First-principles data

Crystal	Symmetry	Method	Remark	Formation energy from the elements [eV per atom]
EuHo2O4	Pnma, no. 62	PBE+U	-	-3.8
LiBSeTe	Pmm2, no. 25	LAK	doubtful: it includes the strain energy of another functional's geometry	-0.3
MoWP2Br2	P-6m2	LAK	doubtful: it includes the strain energy of another functional's geometry	0.2
WPtSe4	P2/m, no. 10	rVV10	-	-0.2
ScAl3C3	P6_3/mmc, no. 194	DFT-r2SCAN	-	-0.5
ordered Cd0.2Zn0.8Te	I-4m2, no. 119	DFT-r2SCAN	doubtful: it includes the strain energy of another functional's geometry	-0.6
NbSi3C2Ge2	Cm, no. 8	DFT-PBEsol	doubtful: it includes the strain energy of another functional's geometry	0.1
CuBiO2	P4mm	DFT-r2SCAN	doubtful: it includes the strain energy of another functional's geometry	-0.8
SbVS4	P3m1, no. 156	SCAN	doubtful: it includes the strain energy of another functional's geometry	-0.5
PbSiCSn	P3m1, no. 156	SevenNet-l3i5 (machine-learned potential)	-	0.6
Rh3Cu3In2	R-3m, no. 166	DFT-PBE	-	0.0
BaCaTi2O6	P4mm	MACE-MPA-0 (machine-learned potential)	-	-3.2